First-principles data

[transition-state theory on optB88-vdW//r2SCAN+rVV10] amorphous SiO₂ surface with an OH density of 4.1 nm⁻², bis(ethylcyclopentadienyl)ruthenium adsorbed on a full inhibitor layer of 1,2,4-triazole (bound by triazole + OH* → C2H2N3* + H2O; 3.4 per nm²), less one molecule per cell,, supercell area 1.45 nm², p_gas = 10 Pa (remark: not checked against measurements; one patch of a glass that a learned potential made; the slab has a lower form; with estimated vibrations): log10(θ) at adsorption-desorption equilibrium for the intact molecule, 250 °C, reactions ignored = -3.9